Simulation summary

OH/NH-covered β-Si3N4(0001), with 6.0 OH nm⁻² and 6.0 NH nm⁻², (cyclopentadienyl)trimethoxohafnium adsorbed, simulation cell cross-section 1.50 nm² by transition-state theory on optB88-vdW//r²SCAN+rVV10 (remark: not checked against measurements; the slab has a lower form) -> Arrhenius activation energy of molecular desorption at 250 °C 1.27 eV, lg(k_des/s⁻¹), molecular desorption, T = 150 °C 6.7, lg(k_des/s⁻¹), molecular desorption, T = 250 °C 9.6, lg(k_des/s⁻¹), molecular desorption, T = 350 °C 11.5, lg(k_des/s⁻¹), molecular desorption, T = 450 °C 12.9
ionizing electron–P(SiH3) collision yielding SiH3⁺ + P + 2e in the gas phase by ωB97M-V//ωB97X-D3(BJ) (remark: not checked against measurements) -> 0 K thermochemical threshold energy 10.69 eV
InGaZnO4 in the amorphous state, O atom (bonded to 2 In, 1 Ga and 1 Zn; 3.85 Å from the defect) at interstitial H (charge -1; as H on metal; nearest metals In at 1.9 Å, Zn at 2.1 Å, Ga at 2.1 Å, Zn at 2.3 Å and In at 3.1 Å) by r²SCAN (remark: not checked against measurements; a learned potential made the glass; usually not the lowest form at this charge; without the cell's charged background, about 0.2 eV higher per unit of positive charge; with the core hole its sign may differ) -> initial-state O 1s core-level shift (CLS) from the mean O binding energy in the defect-free film 0.29 eV, initial-state ΔBE(O 1s) vs. the same atom without the defect -0.08 eV
gas-phase addition MoO2(acac)2 + H2 → MoH(O)(acac)2(OH), acac: acetylacetonate by transition-state theory with Eckart tunneling on ωB97M-V//ωB97X-D3(BJ) (remark: not checked against measurements; may be far slower at low pressure) -> log10 of the ratio of reaction rate to collision rate at 100 °C in the high-pressure limit -33.2, log10 of the ratio of reaction rate to collision rate at 200 °C in the high-pressure limit -27.3, log10 of the ratio of reaction rate to collision rate at 300 °C in the high-pressure limit -23.3, log10 of the ratio of reaction rate to collision rate at 400 °C in the high-pressure limit -20.5
ZrO2 in space group Pca2₁ (No. 29), (001) growth plane, 0% biaxial strain by PBEsol (remark: not checked against measurements) -> ⟨ε^S⟩, static relative permittivity 26.4, film k value (static, out-of-plane, fixed strain) 27.4, mean electronic dielectric constant 5.52, static dielectric constant along the long a axis at fixed strain 22.7, ε_22(0), electronic plus ionic, at fixed strain 29.0, κ along the polar axis c (static, fixed strain) 27.4
the gas-phase reaction ZnMe(OCH2CF3) → ZnMe + OCH2CF3 by PBE0-D3(BJ) -> Zn-O bond length to the leaving ligand in the reactant 1.786 angstrom, total Wiberg-Mayer bond order to the leaving ligand 0.35, relaxed stretching force constant of the bond being broken 306 N/m, net Bader charge on the leaving group in the reactant -0.69 e, bond snapping energy (electronic, unrelaxed fragments) 392 kJ mol⁻¹
diamond cubic Si in Fd-3m, B on Si's site next to interstitial Cr, charge 0, spin 5/2, about C3v symmetry, nucleus: Si with 4 Si at 2.34 to 2.36 Å, 4.81 Å from the atom with the most spin, mean of 3 alike by r²SCAN on HSE06 geometries (remark: the isotropic part lacks core polarization) -> ²⁹Si isotropic hf coupling (A_xx + A_yy + A_zz)/3 -5.03 MHz, ²⁹Si anisotropic hyperfine parameter b (with A∥ = a + 2b) -0.37 MHz
Mo-substitutional Cu in freestanding ML 2H-MoS2 by dielectric-dependent range-separated hybrid r²SCAN -> q at E_F = E_VBM + E_g/2 0.00 e, highest stable charge state 1 e, most negative stable charge state -1 e
a-In-Zn-O (cation ratio In:Zn = 1:3), O atom (bonded to 3 In; to 4 In without the defect; 2.80 Å from the defect) at an O vacancy (charge +2; the missing O was bonded to 4 In; nearest metals In at 2.2 Å, In at 2.5 Å, In at 2.6 Å, In at 2.6 Å and Zn at 2.9 Å) by r²SCAN (remark: such values missed their lab check; a learned potential made the glass) -> oxygen-17 quadrupolar coupling C_Q -3.43 MHz, electric-field-gradient (EFG) asymmetry η 0.89
clean TiN(100) surface, reaction SiMe2(NMe2)2 → SiMe2(NMe2)* + NMe2* (SiMe2(NMe2)2 = bis(dimethylamino)dimethylsilane), simulation cell cross-section 1.16 nm² by r²SCAN+rVV10 (remark: not checked against measurements) -> reaction energy from the separated reactants to the adsorbed products, with the surface annealed -1.52 eV
clean W(110) surface, surface W atom (bonded to H and 10 W, and to C of the adsorbate; level with the adsorbate-free surface's top heavy atom; one of 3 alike) beside reacted Pt(MeCp)Me3 (split into C8H13Pt (on W) and CH3 (on W)), 0.88 nm⁻² coverage by r²SCAN on r²SCAN+rVV10 geometries (remark: other products may be lower) -> Bader effective charge of tungsten in the ground state 0.13 e, Q_Bader of W (final state, incl. core-hole charge) -0.45 e, spread of the W 4f7/2 initial-state shifts across like atoms (highest minus lowest) 0.10 eV
wurtzite GaN with Sc on 8.33% of the cation sites, (0001) film at +1% biaxial strain, one quasi-random Ga44Sc4N48 cell by r²SCAN+rVV10 (remark: not checked against measurements) -> basal-plane static dielectric constant at fixed strain 10.12, κ_33 (static, fixed strain) 11.33
orthorhombic Hf0.5Zr0.5O2(100)/amorphous SiO2 stack, Si atom (bonded to 4 O at 1.60 to 1.64 Å; 6.4 Å into the amorphous SiO2 from the interface) in a stack by PBEsol ΔSCF on HSE06 geometries (remark: atoms' shifts narrowly missed their lab check; one small model of the interface; the alloy is an ordered stand-in; the frozen core made Si's shifts 12% too large in test molecules) -> ΔE_B(Si 2p) referenced to the average line position inside the a-SiO2 layer 0.02 eV, initial-state Si 2p CLS (vs. a-SiO2 interior average) 0.11 eV, final-state (relaxation) component of the Si 2p chemical shift referenced to the mean peak position inside the amorphous SiO2 -0.09 eV
phosphorus-substituted Al0.75Sc0.25N in the wurtzite structure at an anion-site concentration of 8.33%, zero pressure, single Al36Sc12P4N44 SQS realization, lowest switching path found with all atoms free to move independently, 48 f.u. by HSE06 on r²SCAN+rVV10 geometries (remark: not checked against measurements) -> ferroelectric switching energy barrier 69.3 meV per formula unit
a-SiO2 with a surface OH coverage of 4.1 per nm², inhibitor layer of trimethoxy(phenyl)silane (bound by SiPh(OMe)3 + H* → SiC8H11O2* + CH4O), simulation cell cross-section 1.45 nm² by rev-vdW-DF2//r²SCAN+rVV10 (remark: r2SCAN+rVV10 missed its lab check on layers' densities and losses; one patch of a glass that a learned potential made; the slab has a lower form; this layer may not form) -> reaction energy per added molecule from 0 to 0.7 per nm² -0.93 eV, reaction energy per added molecule from 0.7 to 1.4 per nm² -0.55 eV, reaction energy per added molecule from 1.4 to 2.1 per nm² -0.57 eV, reaction energy per added molecule from 2.1 to 2.8 per nm² -0.01 eV
RP-type layered perovskite Ca3Zr2O7, (001) film at 0% biaxial strain, space group Cmc21, the ideal Ruddlesden-Popper cell's axes a ≤ b, single domain at 0 K and fixed strain by PBEsol (remark: not checked against measurements) -> effective out-of-plane k value over ±1 MV/cm 23.7, out-of-plane ΔP at 1 MV/cm 2.01 μC/cm2, electrostatic energy density stored at 1 MV/cm along the film normal 1.00 J/cm³
W_6/TaC(100) (clean surface), lowest-energy geometry found, no chemical reaction with the support by PBEsol (remark: the same calculation in r2SCAN+rVV10 missed its lab check; a larger cell may hold a lower, longer shape) -> binding energy per atom relative to isolated adatoms (positive = bound) 2.24 eV, E_detach (one atom to an isolated adatom) 2.43 eV, formation energy per atom relative to the bulk metal 1.77 eV, cohesive energy per atom of the adsorbed cluster, including its bonding to the surface, vs. free atoms (positive = bound) 7.37 eV, ΔE of fission into supported clusters of size 4 and 2 2.19 eV, ΔE of fission into supported clusters of size 3 and 3 3.79 eV
Rb–Cd pair (neutral atoms, isolated), energies in the center-of-mass system, collision at zero impact parameter, lowest state found by scalar-relativistic r²SCAN (remark: not checked against measurements) -> distance of closest approach at 1000 eV 0.677 angstrom, distance of closest approach at 3000 eV 0.4771 angstrom
gas-phase reaction AlMe2(nPr) → AlHMe2 + propene by transition-state theory on r²SCAN-D4//PBE0-D3(BJ) (remark: not checked against measurements; the saddle lies below the separated products) -> log10 k∞ (s⁻¹) at 200 °C 1.2, log10 k∞ (s⁻¹) at 300 °C 3.2, log10 k∞ (s⁻¹) at 400 °C 4.7
TiAl3 in I4/mmm, (110) surface, D022 structure, 16.2 Å slab, relaxed in the 1×1 cell, cut between atomic planes 1.35 Å apart, with Al outermost on one side and Ti and Al on the other, on the side cut with Al outermost, for the Al atom 1.08 Å below the outermost atom by r²SCAN (remark: may depend on the slab's thickness; r2SCAN probably overstates the clean faces' magnetism) -> z − z_bulk (z along the outward surface normal) 0.18 angstrom, in-plane displacement from the bulk position 0.00 angstrom, Bader effective charge Q -0.09 e, nearest Al–Ti separation 2.706 angstrom
w-AlN, substitutional Mn impurity at the Al site, q = +2, S = 2/2, without phonon–carrier scattering, orientational average by HSE06 (partly with r²SCAN force constants) + T-matrix and Boltzmann transport (remark: the same calculation in r2SCAN missed its lab check on dopants that give free carriers; the defect's scattering is probably a little low; leaves out scattering by the defect's spin or reorientation) -> lattice thermal conductivity κ_L (300 K, 1e17 defects/cm³) 340 W/(m K), k_L (300 K, defect conc. 1e18 cm⁻³) 336 W/(m K), phonon contribution to the thermal conductivity at room temperature with 1 × 10¹⁹ defects per cm³ 306 W/(m K), lattice contribution to the thermal conductivity at room temperature with 1 × 10²⁰ defects per cm³ 192 W/(m K), κ_ph (T = 300 K, n_def = 1 × 10²¹ cm⁻³) 78.3 W/(m K)
BPSG with an atomic ratio B:P:Si = 3:2:14 (modeled as Si28B6P4O75), one Xe atom, at the bottleneck window of one cell, a ring made up of 7 Si, 1 B, 3 P and 11 O, centered 2.22 Å from the nearest atom of the guest-free glass, shortest contact r(Xe···O) = 2.84 Å by PBE0-D3(BJ) on r²SCAN+rVV10 geometries (remark: not checked against measurements; the glass is a bond-switching model) -> activation energy for permeation, from the gas phase to the top of the easiest path through the glass 1.56 eV, energy barrier for diffusion along the easiest path through the glass (highest point minus lowest-energy site) 1.68 eV
[B(OH)3-F]⁻ + OH⁻ reaction (B–F bond cleavage, aqueous), dissociative reaction path, 1 M etchant, 3 added explicit waters by LC-ωPBE-D3(BJ)/SMD//B3LYP-D4 (remark: this method missed its lab check; continuum solvation is poor at so high a charge) -> Gibbs energy change ΔG for forming the prereaction complex from the separated reactants at 25 °C 43.8 kJ mol⁻¹, Gibbs energy of the first transition state relative to the separated reactants (B-F breaks, 25 °C) 59.4 kJ/mol, Gibbs energy of the reaction intermediate referenced to the infinitely separated reactants (after bond scission, with no group in its place, 25 °C) 27.9 kJ mol⁻¹, ΔG(TS2, B–O formation + H transfer) vs. separated reactants at 25 °C 66.2 kJ mol⁻¹, G(product complex) − G(separated reactants) at 25 °C 5.3 kJ mol⁻¹
As substituting for Si at the (103)[010] symmetric tilt grain boundary in C11b MoSi2, one solute atom per 0.99 nm² by r²SCAN (remark: not checked against measurements) -> change in ideal work of separation per segregant atom, Rice-Wang thermodynamic model, segregant remaining at its as-fractured site (negative if embrittling) -1.12 eV, Δ(2γ_int), solute left at its as-cleaved site -0.18 J/m², E_seg^FS (substitutional in bulk MoSi2 → as-cleaved surface site, negative = bound) -1.23 eV
the gas-phase ion-pair formation e⁻ + ZnCp → Zn⁺ + Cp⁻ + e⁻ by B2GP-PLYP-D3(BJ)//ωB97X-D3(BJ) (remark: not checked against measurements) -> 0 K thermochemical threshold energy 8.18 eV
gaseous SiPhCl3, name: trichloro(phenyl)silane by binary-encounter-Bethe (BEB) theory on Hartree-Fock orbitals with an ωB97M-V threshold (remark: not checked against measurements) -> total electron-impact ionization cross section at 70 eV 23.1 Å², total electron-impact ionization cross section at 100 eV 22.4 Å², total electron-impact ionization cross section at 200 eV 17.6 Å², total electron-impact ionization cross section at 500 eV 10.2 Å², total electron-impact ionization cross section at 1000 eV 6.17 Å²
amorphous HfO2 with 6.7 OH per nm², reaction O-H* + HfCp(NMe2)3 → O-Hf(C5H5)(NMe2)2* + HNMe2 (HfCp(NMe2)3 = (cyclopentadienyl)tris(dimethylamido)hafnium) at a full inhibitor layer of 2,2,6,6-tetramethyl-3,5-heptanedione (enol) (bound by Hthd + OH* → C11H19O2* + H2O; 1.7 per nm²), 1.19 nm² cell, gas at 10 Pa by transition-state theory on r²SCAN+rVV10 (remark: not checked against measurements; from a constrained structure, not a true saddle; one patch of a glass that a learned potential made; with estimated vibrations) -> Arrhenius activation energy of the reaction from the adsorbed state at 250 °C 4.34 eV, log₁₀ of the Arrhenius prefactor for the surface reaction starting from the adsorbed state, in s⁻¹, at 250 °C 8.1, log10 of the rate constant from the adsorbed state in s⁻¹ at 250 °C -33.8, log10 of the fraction of impinging molecules that react at 250 °C -46.5
Ru in P6_3/mmc, Si substituting for Ru at the unstable stacking fault for 1/3[-12-10] slip on (10-10) by PBEsol on r²SCAN geometries (remark: not checked against measurements) -> E_seg at the site nearest the fault plane, negative for binding -0.304 eV, segregation energy at the lowest-energy site near the fault (negative = bound) -0.729 eV
a-In–Ga–Zn–O with cation ratio In:Ga:Zn = 2:2:1, O atom (bonded to 2 In and 1 Ga at 1.95 to 2.13 Å), undefected host, quenched structure no. 8 by HSE06 on r²SCAN geometries (remark: such values missed their lab check; a learned potential made the glass) -> oxygen-17 quadrupolar coupling C_Q 3.27 MHz
surface reaction SiH3_ads → SiH2_ads + H_ads on CoSi(100), Co/Si termination by harmonic transition-state theory on r²SCAN+rVV10//rev-vdW-DF2 (remark: the same calculation in rev-vdW-DF2 missed its lab check on barriers; the slab's lower magnetic state isn't used) -> 200 °C forward rate constant, log10(k/s⁻¹) 12.1, 300 °C forward rate constant, log10(k/s⁻¹) 12.3, 400 °C forward rate constant, log10(k/s⁻¹) 12.5, log10 of the reverse rate constant in s⁻¹ at 300 °C, per site at unit coverages 11.9
gaseous NC4H8, name: the neutral radical of the pyrrolidino ligand by binary-encounter-Bethe (BEB) theory on Hartree-Fock orbitals with an ωB97M-V threshold (remark: not checked against measurements) -> total electron-impact ionization cross section at 10 eV 0.0778 Å², total electron-impact ionization cross section at 12 eV 0.279 Å², total electron-impact ionization cross section at 15 eV 1.14 Å², total electron-impact ionization cross section at 20 eV 3.48 Å², total electron-impact ionization cross section at 30 eV 7.30 Å², total electron-impact ionization cross section at 50 eV 10.7 Å²
WSe2(bottom)/MoSe2(middle)/WSe2(top) trilayer in AbA CaC AcA registry, stacking written from the bottom layer up, anion sites capitalized, lattice mismatch fully accommodated by strain by r²SCAN+rVV10 (remark: not checked against measurements) -> contribution of layer 2 from the bottom to the conduction band minimum 100 %, contribution of layer 3 from the bottom to the conduction band minimum 0.00 %